Calculated properties

At the r²SCAN+rVV10 level, the etch step (*Ge)(*Si)(*SiF)GeF + F2(g) → (*Ge)(*Si)GeF2 + *SiF2 (F2 breaking the Ge-Si dimer bond) on (2×1) Si0.5Ge0.5(100) with one fluorine atom chemisorbed on each atom of the surface dimers (reactive Ge (initial bond lengths to F, Si, Si, Ge of 1.75, 2.40, 2.47, 2.44 Å), scission of the 2.47 Å bond, 1.22 nm² supercell) (remark: not checked against measurements; one random arrangement of the alloy) shows a reaction energy (from the separated reactants to the product) of -7.74 eV.
At the optB88-vdW//rev-vdW-DF2 level, the reaction SiH3CH3* → SiH2CH3* + H* on Ru/Si-terminated CsCl-type RuSi(110) precovered with 14.4 Si per nm² (0.97 nm² cell) (remark: not checked against measurements; the surface itself rearranges) shows a reaction energy (each species adsorbed separately) of -0.53 eV.
At the RPBE//rev-vdW-DF2 level, the reaction Si3H8* → SiH3SiHSiH3* + H* on Si-terminated Mo3Si(110) precovered with 8.9 Si per nm² (1.35 nm² cell) (remark: not checked against measurements) shows a reaction energy (each species adsorbed separately) of -1.01 eV.
According to r²SCAN+rVV10//rev-vdW-DF2, the reaction Ni(CO)* → Ni* + CO* on Si-terminated NiSi2(111) precovered with 10.4 Si per nm² (1.15 nm² cell) (remark: this method puts whole depositions too far uphill) has a reaction energy (each species adsorbed separately) of 1.21 eV.
At the optB88-vdW//rev-vdW-DF2 level, dissociation of adsorbed AlH2F into AlHF* and H* on Al-terminated ZrAl3(110) (D0₂₃ structure) (remark: this method puts whole depositions too far uphill) shows a reaction energy (each species adsorbed separately) of 0.15 eV.
At the PBE0-D3(BJ) on r²SCAN+rVV10 geometries level, the reaction Si-CH3 + HBr → Si-Br + CH4 of one molecule with one Si-CH3 bond in organosilica glass (SiCOH) with Si:CH3 = 3:1 (model composition Si30C10O55H30) (at a typical Si–C linkage of 1.83 Å, target Si bonded to 3 O and 1 C, leaving C to 3 H and 1 Si, with Si–C–X angles of 109°, 111° and 112°) (remark: the same calculation in r2SCAN+rVV10 missed its lab check on reaction energies; the glass is a bond-switching model) shows a reaction energy (from the free gas and the empty glass, with the by-product removed to the gas, negative if favourable) of -0.91 eV.
According to optB88-vdW//rev-vdW-DF2, the reaction TiCp2* → Ti(Cp)* + (Cp)* on Si-terminated TiSi(210) (axes b < c < a) (remark: this method puts whole depositions too far uphill; the surface itself rearranges) has a reaction energy (each species adsorbed separately) of -0.22 eV.
At the rev-vdW-DF2//r²SCAN+rVV10 level, the ligand transfer F* + BBr3 → Br* + BFBr2, which hands Br to a top Zn atom (originally bonded to 5 F) on ZnF2(110) (1.65 nm² cell) (remark: not checked against measurements; the product has a lower form) shows a reaction energy (from the most strongly bound state found to the separated products) of 1.16 eV.
According to optB88-vdW//rev-vdW-DF2, the splitting of surface-bound SiFCH3 into surface-bound SiCH3 and one fluorine adatom on the molybdenum/silicon-terminated (110) face of tetragonal MoSi2 (remark: not checked against measurements) has a reaction energy (each species adsorbed separately) of 0.08 eV.
According to optB88-vdW//rev-vdW-DF2, Rh(chd)* + O* → Rh(cyclo[CH2CHCHCHCHCH])* + OH* on Rh(100) (chd: 1,3-cyclohexadiene) (remark: this method puts whole depositions too far uphill; a bond is so stretched that an adsorbate may be little more than its pieces) has a reaction energy (each species adsorbed separately) of -0.56 eV.
At the RPBE//rev-vdW-DF2 level, the reaction Al(CH3CH(CH2)CH3)2(CH2CHCH2)* → Al(CH3CH(CH2)CH3)2* + CH2CHCH2* on Al-terminated Ni2Al3(10-11) (remark: this method puts whole depositions too far uphill) shows a reaction energy (each species adsorbed separately) of -0.64 eV.
At the rev-vdW-DF2 level, *Mo(HBr)NBr2 → *MoNBr2 + *HBr on β-Mo2N(001) (Mo/N-terminated) (remark: this method puts whole depositions too far uphill; a bond is so stretched that an adsorbate may be little more than its pieces) shows a reaction energy (each species adsorbed separately) of -0.04 eV.
At the rev-vdW-DF2 level, the reaction Cu(acac)* → Cu* + acac* on Al/Cu-terminated η2-CuAl(001) (axes b < c < a) (acac: acetylacetonate) (remark: this method puts whole depositions too far uphill) shows a reaction energy (each species adsorbed separately) of 0.08 eV.
At the r²SCAN+rVV10//rev-vdW-DF2 level, the reaction SiH3Cl* → SiH2Cl* + H* on Si-terminated PtSi(011) (axes b < a < c) precovered with 3.8 CH3 per nm² (cell cross-section 1.58 nm^2) (remark: not checked against measurements) shows a reaction energy (each species adsorbed separately) of -1.57 eV.
At the optB88-vdW//rev-vdW-DF2 level, the reaction AlH(CH3)2* → Al(CH3)2* + H* on Al/Ni-terminated NiAl(110) precovered with 3.0 Me-amd per nm² (1.64 nm² cell, Me-amd: N,N'-dimethylacetamidinate) (remark: this method puts whole depositions too far uphill) shows a reaction energy (each species adsorbed separately) of -0.64 eV.
According to rev-vdW-DF2 on r²SCAN+rVV10 geometries, the reaction Al-O + CH3OH → Al-OCH3 + H-O of one molecule with one Al-O bond in LaAlO3 glass (avg. over 3 typical bond sites) (remark: the same calculation in r2SCAN+rVV10 missed its lab check on reaction energies; a learned potential made the glass; the search is unsure in glasses with a metal; many such bonds gave no path; at some sites the attacked bond doesn't fully break) has a reaction energy (from the free gas and the empty glass, negative if favourable) of 2.18 eV.
At the HSE06-D3(BJ)//r²SCAN+rVV10 level, the reaction O-InMe2* + OH → O-InMe(OH)* + Me (ligand's substitution by a radical; following O-H* + InMe3 → O-InMe2* + CH4; the grafted In is bonded to one O and one OH of the surface) on α-cristobalite SiO2(101) surface with 4.9 single silanol groups/nm² (slab area 1.63 nm² per cell) (remark: not checked against measurements) shows a reaction energy (from the separated reactants to the separated products) of -1.24 eV, a reaction energy (from the separated reactants to the separated products, at the best site found) of -1.37 eV, a reaction energy (from the separated reactants to the adsorbed products, before desorption) of -1.51 eV and a desorption energy of the gaseous product of 0.27 eV.
At the PBE0-D3(BJ) on r²SCAN+rVV10 geometries level, the reaction B-O + H2S → B-SH + H-O of one molecule with one B-O bond in borophosphosilicate glass (Si28B6P4O75, B:P:Si = 3:2:14) (for cleavage of one typical 1.35 Å bond between the B under attack (bound to 3 O) and the departing O (bound to 1 B and 1 Si, bond angle 142°)) (remark: the same calculation in r2SCAN+rVV10 missed its lab check on reaction energies; the glass is a bond-switching model) shows a reaction energy (from the free gas and the empty glass, negative if favourable) of 0.84 eV.
At the r²SCAN on r²SCAN+rVV10 geometries level, the reaction Ta-N + H2S → Ta-SH + H-N of one molecule with one Ta-N bond in Ta3N5 glass (attack at Ta 5-fold coordinated by N, leaving N 3-fold coordinated by Ta at 100° and 102° to the reacting bond, one 1.94 Å bond chosen for low product energy) (remark: the same calculation in r2SCAN+rVV10 missed its lab check on reaction energies; a learned potential made the glass; other bonds change too; the search is unsure in glasses with a metal; the molecule falls apart with no barrier; the attacked bond doesn't fully break) shows a reaction energy (from the free gas and the empty glass, negative if favourable) of 0.13 eV.
At the rev-vdW-DF2 level, the reaction AlH(CH3)2* → Al(CH3)2* + H* on Al-terminated γ-TiAl(110) precovered with 17.5 Al per nm² (cell cross-section 1.37 nm^2) (remark: this method puts whole depositions too far uphill; an adsorbed state may be short-lived) shows a reaction energy (each species adsorbed separately) of 0.31 eV.
According to optB88-vdW//rev-vdW-DF2, the reaction AlH(CH3)2* → AlH(CH3)* + CH3* on Al/Ir-terminated IrAl(110) precovered with 2.9 CH2CHCH2 per nm² (cell cross-section 1.02 nm^2) (remark: this method puts whole depositions too far uphill; a bond is so stretched that an adsorbate may be little more than its pieces) has a reaction energy (each species adsorbed separately) of -0.06 eV.
At the RPBE//rev-vdW-DF2 level, the reaction Ru(chd)(CO)3* → Ru(CO)3* + chd* on Ru(10-15) (chd: 1,3-cyclohexadiene) (remark: this method puts whole depositions too far uphill) shows a reaction energy (each species adsorbed separately) of -1.35 eV.
At the HSE06-D3(BJ)//r²SCAN+rVV10 with a ωB97M-V cluster correction level, the etch step (*C)2(*CH)CH + Cl(g) → (*C)2(*CH)C• + HCl(g) (Cl• taking H) on diamond(100)-(2×1), with one H on each dimer atom (1.01 nm² cell) (remark: not checked against measurements; without the halogen atom's spin-orbit coupling) shows a reaction energy (from the separated reactants to the separated products) of 0.19 eV.
At the r²SCAN+rVV10//rev-vdW-DF2 level, CH3CH2OH* → CH3CHOH* + H* on Ir(111) precovered with 2.9 PF3/nm² (cell cross-section 1.03 nm^2) (remark: not checked against measurements) shows a reaction energy (each species adsorbed separately) of -0.34 eV.